DFT results

[DFT (r2SCAN)] Hf5Te4 in I4/m, (210) surface: specific surface energy = 0.69 J/m^2